formula; case; theory; remark; lasting energy change (of the relaxed slab holding the N and whatever left it, at rest, over the untouched slab and the free projectile) [eV]
bare m-HfO₂(1̄11) surface; one impact of a neutral 25 eV N atom, perpendicular impact, aimed 0.80 Å laterally from an O atom lying 1.2 Å beneath the top and 1.59 Å from a Hf atom 1.2 Å beneath the top, 0 K slab; RPBE on r²SCAN geometries; "not checked against measurements; one trajectory, not a mean"; -1.62